Computed values

BaCaMnCoO5 in I4/mmm, No. 139, +2% uniaxial deformation along [001]
functional: vdW-DF2
magnetic moment: 0.7 μB/atom

CrFe2S4 in Cm, No. 8
functional: vdW-DF-C09
remark: doubtful: the cells may be in different spin or electronic states, so their differences needn't come from the stated change
magnetic moment: 1.1 μB/atom

Nb2MoNi in Fm-3m, on the lattice of Nb2MoRu
functional: SOGGA11
magnetic moment: 0.0 μB/atom

CaMn3SiGe3O12 in R-3, on the lattice of CaCu3SiGe3O12
functional: HSE06
magnetic moment: 0.8 μB/atom

Mn2Fe5Zn in I4/mmm, No. 139
functional: r2SCAN
remark: doubtful: it relaxed to a cell whose proportions differ from the given one's by over 8%
magnetic moment: 2.6 μB/atom

HfV2Se6 in C2/m
functional: HSE06
magnetic moment: 0.3 μB/atom

MoFe4Au in F-43m, No. 216, (001)-plane biaxial strain: +1%
functional: r2SCAN
remark: doubtful
magnetic moment: 1.4 μB/atom

CrTeBr in C2/m
functional: rVV10
magnetic moment: 1.0 μB/atom

FeCo2Ni9 in P4/mmm, No. 123, pressure: 4 GPa
functional: PBEsol
magnetic moment: 1.0 μB/atom

vanadium ditelluride (VTe2) in P-6m2, No. 187, ferromagnetic configuration
functional: optPBE-vdW
magnetic moment: 0.3 μB/atom

Co2PtNi in P4/mmm
functional: PBEsol
magnetic moment: 1.1 μB/atom

FeGe2F6 in P-1
functional: vdW-DF-C09
magnetic moment: 0.4 μB/atom

Fe3Si in Fm-3m, +1.2% uniaxial strain along [001]
functional: r2SCAN
magnetic moment: 1.7 μB/atom
experiment: unstrained Fe3Si (D0_3 (AlFe3 type), Fm-3m): saturation moment per atom = 1.21 μB (6.5 K)

Rb4OsO4 in C2/m, No. 12
functional: PBEsol+SOC
magnetic moment: 0.2 μB/atom

VSTe in R-3m
functional: r2SCAN+rVV10
magnetic moment: 0.4 μB/atom

MnMo7 in P4/mmm, No. 123, (100)-plane biaxial strain: +1.6%
functional: WC
magnetic moment: 0.2 μB/atom

Pt2Co3 in P-3m1, No. 164
functional: BLYP
magnetic moment: 1.3 μB/atom

CoPtCu5 in Cm, No. 8
functional: r2SCAN
magnetic moment: 0.3 μB/atom

Zr3Fe2Co in P4/mmm, No. 123
functional: PBEsol
magnetic moment: 0.1 μB/atom

KLaRu2O6 in P4/mmm, No. 123
functional: AM05
remark: doubtful
magnetic moment: 0.0 μB/atom

AuNiF6 in P3, No. 143
functional: r2SCAN
magnetic moment: 0.2 μB/atom

CsK2MnSe4 in I-42m, No. 121, moments aligned ↑↑↓
functional: AM05
magnetic moment: 0.1 μB/atom

FeCoNi2 in I4/mmm, +2.4% biaxial strain in the (001) plane
functional: PBEsol
magnetic moment: 1.4 μB/atom

MoCrSb4 in Cm, No. 8, (001) in-plane biaxial strain of +2.4%, no out-of-plane cell relaxation
functional: HSE06
magnetic moment: 0.0 μB/atom

MnFeZrGe2 in I-4m2, No. 119
functional: mTASK
magnetic moment: 1.1 μB/atom

Ca2CrO3Br in P4/nmm, No. 129
functional: optB86b-vdW
remark: not the ground state
magnetic moment: 0.4 μB/atom

Ag2Cr2SnS6 in C2, No. 5
functional: r2SCAN
magnetic moment: 0.5 μB/atom

Co2In3MnS8 in R-3m, No. 166
functional: r2SCAN
magnetic moment: 0.7 μB/atom

La2FeAlSe6 in Fm-3m, No. 225
functional: HSE06
remark: doubtful: the run may have ended in a false, metastable or unconverged electronic or spin state
magnetic moment: 0.5 μB/atom

TiFeSi2 in Fm-3m, on the lattice of MnFeSi2
functional: LDA
remark: doubtful: the run may have ended in a false, metastable or unconverged electronic or spin state
magnetic moment: 0.0 μB/atom

Mn3Cu3Se8 in R-3m, spins parallel
functional: r2SCAN
magnetic moment: 0.6 μB/atom

LiCrTe2 in P-3m1, No. 164, 120-degree spiral spin configuration
functional: PBEsol
magnetic moment: 0.0 μB/atom